Calculated properties

DFT-r2SCAN run on MgZnSiAl2 in I4mm finished: a-axis length = 4.028 Å, lattice parameter c = 10.83 Å, theoretical density = 3.247 g/cc, average distance from each atom to its closest neighbor = 2.546 Å, min. Mg–1NN distance = 3.022 Å, longest Mg bond length in the first coordination shell = 3.508 Å
DFT-PBEsol run on TiCu2Zn in P4/mmm finished: heat of formation = -0.10 eV atom⁻¹
DFT (LDA) run on A-type La2O3, -2% biaxial strain in the (11-20) plane finished: total energy per atom referenced to zero strain = 6.520 meV atom⁻¹, mean in-plane normal stress in the tension-positive convention = -3.412 GPa
BLYP run on AlInBP3 in No. 44 (remark: doubtful) finished: electron effective mass m* = 0.40 m_e